Simulation summary

compound & space group & case & functional & result \\
\hline
In2AlGaSe6 & P1 & +0.75% uniaxial strain along [001] & hybrid DFT (HSE06) & longest distance from Se to its first shell of neighbours 2.649 Å \\
GaSe2 & P1 & +1.6% uniaxial strain along [100] & hybrid DFT (HSE06) & longest distance from Se to its first shell of neighbours 2.511 Å \\
Se4 V2 Zn1 & #12 & +1% equibiaxial strain in (001) & DFT (r2SCAN) & longest distance from Se to its first shell of neighbours 2.781 Å; strain normal to the (001) plane -0.674 % \\
Ga1 In3 S1 Se3 & #8 & -1% equibiaxial strain in (100) & HSE06+D3 & longest distance from Se to its first shell of neighbours 2.637 Å; strain normal to the (100) plane 0.657 % \\